crystal	case	method	mean distance from H to 6 O neighbours (for the defect's H, 70-site cell, one k-point) [Å]
A-type lanthanum oxide	interstitial H, q = -1, point group D_3d	PBEsol at r²SCAN's lattice	2.551